First-principles data

Formula; Symmetry; System; Method; Calculated gap between filled and empty levels [eV]
ordered Ge2.5Si4.5C; Cm; Ga_Si center (site 6 of 9), 1 out of 27; LDA; 0.000
Cd2OS; Pnma; -; GGA-PBEsol; 0.000